| crystal | symmetry | case | theory | remark | result |
|---|---|---|---|---|---|
| BN | F-43m, cubic | B vacancy complexed with Si replacing B | HSE06 hybrid DFT | v_B(-3) may not be converged | binding energy (positive if they attract) (Si_B(+1) + v_B(-3) → Si_B–v_B(-2)) 2.63 eV |
| cubic In2O3 | - | interstitial F complexed with Sn replacing In | HSE06 hybrid DFT | Sn_In–F_i(+1) is lower with its parts further apart; F_i can rearrange into a lower defect | binding energy (positive if they attract) (Sn_In(+1) + F_i(0) → Sn_In–F_i(+1)) -0.13 eV |
| diamond cubic Si | Fd-3m | Ge on Si's site next to Sn on Si's site | r2SCAN meta-GGA | - | binding energy (positive if they attract) (Ge_Si(0) + Sn_Si(0) → Ge_Si–Sn_Si(0)) 0.01 eV |
| ferroelectric orthorhombic HfO2 | - | Sr replacing Hf complexed with Sc replacing Hf | r2SCAN meta-GGA | the host may rearrange around Sc_Hf–Sr_Hf(+1); the host may rearrange around Sr_Hf(+1) | binding energy (positive if they attract) (Sc_Hf(0) + Sr_Hf(+1) → Sc_Hf–Sr_Hf(+1)) 0.67 eV |
| romarchite (SnO) | - | interstitial H complexed with K replacing Sn | r2SCAN meta-GGA | - | binding energy (positive if they attract) (K_Sn(-1) + H_i(+1) → K_Sn–H_i(0)) 0.59 eV |
| zinc-blende SiGe | F-43m, cubic | interstitial H complexed with Sb replacing Si, ordered mixed crystal | HSE06 hybrid DFT | Sb_Si–H_i(0) can rearrange into a lower defect; Sb_Si–H_i can rearrange into a lower defect | binding energy (positive if they attract) (Sb_Si(+1) + H_i(-1) → Sb_Si–H_i(0)) 0.44 eV |
| theta-Al2O3 | - | Hf replacing Al complexed with Hf replacing Al | HSE06 hybrid DFT | the host may rearrange around Hf_Al–Hf_Al(-2) | binding energy (positive if they attract) (Hf_Al(-1) + Hf_Al(-1) → Hf_Al–Hf_Al(-2)) 0.74 eV |
| HfZrO4 | Pc | La on Zr's site next to Y on Hf's site, an ordered alloy | HSE06 hybrid DFT | the host may rearrange around La_Zr–Y_Hf(+2); the host may rearrange around La_Zr(+2); the host may rearrange around Y_Hf(+1) | binding energy (positive if they attract) (Fermi level at the host's own trapped hole's level) 0.72 eV |
| α-quartz SiO2 | - | interstitial F complexed with Hf replacing Si | HSE06 hybrid DFT | Hf_Si–F_i can rearrange into a lower defect; F_i can rearrange into a lower defect | binding energy (positive if they attract) (Hf_Si(0) + F_i(-1) → Hf_Si–F_i(-1)) 0.96 eV |
| zinc-blende GaAs | F-43m | N on As's site next to interstitial Li | HSE06 hybrid DFT | - | binding energy (positive if they attract) (N_As(0) + Li_i(+1) → N_As–Li_i(+1)) -0.22 eV |
| 4H-SiC | P63mc | interstitial C next to interstitial F | HSE06 hybrid DFT | the host may rearrange around C_i–F_i(+1) | binding energy (positive if they attract) (Fermi level at mid-gap) 1.72 eV |
| rhombohedral LaAlO3 | - | O vacancy complexed with N replacing O | HSE06 hybrid DFT | N_O–v_O(+6) may not be converged | binding energy (positive if they attract) (N_O(+4) + v_O(+2) → N_O–v_O(+6)) -0.49 eV |
| β-Si3N4 | P6_3/m, hexagonal | Si vacancy complexed with P replacing Si | r2SCAN meta-GGA | P_Si–v_Si(-5) may not be converged; P_Si–v_Si can rearrange into a lower defect; v_Si(-4) may not be converged; v_Si can rearrange into a lower defect | binding energy (positive if they attract) (P_Si(-1) + v_Si(-4) → P_Si–v_Si(-5)) -0.57 eV |
| monoclinic ZrO2 | P2_1/c, monoclinic | Si replacing Zr complexed with Ca replacing Zr | PBE0 | the host may rearrange around Ca_Zr–Si_Zr(0); the host may rearrange around Ca_Zr(0) | binding energy (positive if they attract) (Ca_Zr(0) + Si_Zr(0) → Ca_Zr–Si_Zr(0)) 1.21 eV |
| B4 ZnO | - | interstitial H complexed with Si replacing Zn | HSE06 hybrid DFT | - | binding energy (positive if they attract) (Fermi level at the valence band's top) -0.93 eV; binding energy (positive if they attract) (Fermi level at mid-gap) -0.93 eV; binding energy (positive if they attract) (Fermi level at the conduction band's bottom) -0.43 eV; binding energy (positive if they attract) (between neutral defects) -0.43 eV |
| cubic Y2O3 | Ia-3, cubic | Hf replacing Y complexed with Ge replacing Y | HSE06 hybrid DFT | some electrons of Ge_Y(-3) may be the host's own | binding energy (positive if they attract) (Fermi level at the conduction band's bottom) 0.46 eV |
| w-AlN | - | N self-interstitial complexed with interstitial H | HSE06 hybrid DFT | - | binding energy (positive if they attract) (H_i(+1) + N_i(+1) → H_i–N_i(+2)) -0.26 eV; binding energy (positive if they attract) (H_i(+1) + N_i(0) → H_i–N_i(+1)) 1.54 eV; binding energy (positive if they attract) (H_i(+1) + N_i(-1) → H_i–N_i(0)) 2.34 eV; binding energy (positive if they attract) (H_i(-1) + N_i(-1) → H_i–N_i(-2)) -0.03 eV |
| C | Fd-3m | O on C's site next to interstitial C | HSE06 hybrid DFT | - | binding energy (positive if they attract) (O_C(0) + C_i(0) → O_C–C_i(0)) 9.61 eV |
| sinoite (Si2N2O) | - | N vacancy complexed with B replacing Si | r2SCAN meta-GGA | B_Si–v_N(+2) can rearrange into a lower defect; B_Si–v_N can rearrange into a lower defect; v_N can rearrange into a lower defect | binding energy (positive if they attract) (B_Si(+1) + v_N(+1) → B_Si–v_N(+2)) 3.12 eV |
| calcium fluoride (CaF2) | Fm-3m, cubic | O replacing F complexed with O replacing F | PBE0 | - | binding energy (positive if they attract) (O_F(0) + O_F(0) → O_F–O_F(0)) 1.59 eV; binding energy (positive if they attract) (O_F(-1) + O_F(-1) → O_F–O_F(-2)) -0.68 eV |
| hexagonal GaN | - | Sc replacing Ga complexed with F replacing N | HSE06 hybrid DFT | - | binding energy (positive if they attract) (Fermi level at the valence band's top) 0.32 eV; binding energy (positive if they attract) (Fermi level at mid-gap) 0.32 eV; binding energy (positive if they attract) (Fermi level at the conduction band's bottom) 0.53 eV; binding energy (positive if they attract) (between neutral defects) 0.53 eV |
| 2H-MoS2 | P6_3/mmc, hexagonal | Re replacing Mo complexed with N replacing S | r2SCAN meta-GGA | the donor level of Re_Mo is probably too deep | binding energy (positive if they attract) (N_S(-1) + Re_Mo(+1) → N_S–Re_Mo(0)) 0.50 eV |
| cuprite Cu2O | - | Zn replacing Cu complexed with Zn replacing Cu | HSE06 hybrid DFT | the host may rearrange around Zn_Cu–Zn_Cu(-1) | binding energy (positive if they attract) (Zn_Cu(-1) + Zn_Cu(0) → Zn_Cu–Zn_Cu(-1)) 1.00 eV |
| rock-salt MgO | - | N replacing O complexed with B replacing Mg | r2SCAN meta-GGA | - | binding energy (positive if they attract) (B_Mg(+1) + N_O(-1) → B_Mg–N_O(0)) 2.19 eV; binding energy (positive if they attract) (B_Mg(-1) + N_O(-1) → B_Mg–N_O(-2)) 1.58 eV |